Calculated properties

amorphous InGaZnO4, O atom (bonded to 2 In and 1 Zn; 3.45 Å from the defect) at an O vacancy holding one H (charge +1; as H on metal; the missing O was bonded to 2 Ga and 2 Zn; nearest metals Zn at 1.7 Å, Ga at 1.7 Å, Ga at 2.3 Å, Zn at 2.6 Å and Zn at 3.6 Å) / r2SCAN (remark: not checked against measurements; a learned potential made the glass; without the cell's charged background, about 0.2 eV higher per unit of positive charge; with the core hole its sign may differ) / initial-state contribution to the O 1s binding energy shift from the average over O atoms in the defect-free film: -0.87 eV / initial-state O 1s core-level binding energy shift relative to the same atom in the defect-free structure: -0.09 eV
amorphous InZnO_x (In/Zn = 1/1), O atom (bonded to 1 In and 3 Zn; 3.55 Å from the defect) at interstitial H (charge -1; as a hydroxyl; nearest metals Zn at 2.4 Å, Zn at 2.4 Å, Zn at 2.5 Å, In at 2.7 Å and In at 3.0 Å) / r2SCAN (remark: not checked against measurements; a learned potential made the glass; it may ionize in a larger cell; metals trap two of the electrons, and in HSE06 such forms are almost never as stable as charge +1; without the cell's charged background, about 0.2 eV higher per unit of positive charge; with the core hole its sign may differ) / initial-state contribution to the O 1s binding energy shift from the average over O atoms in the defect-free film: 0.05 eV / initial-state O 1s core-level binding energy shift relative to the same atom in the defect-free structure: 0.04 eV
amorphous phase of In-Ga-Zn-O with 1:1:2 cation stoichiometry, O atom (bonded to 1 In and 3 Zn; 3.39 Å from the defect) at an O vacancy (charge 0; the missing O was bonded to 1 Ga and 3 Zn; nearest metals Ga at 1.4 Å, Zn at 1.7 Å, Zn at 2.0 Å, Zn at 2.2 Å and In at 2.9 Å) / r2SCAN (remark: not checked against measurements; a learned potential made the glass; with the core hole its sign may differ) / initial-state contribution to the O 1s binding energy shift from the average over O atoms in the defect-free film: -0.21 eV / initial-state O 1s core-level binding energy shift relative to the same atom in the defect-free structure: -0.12 eV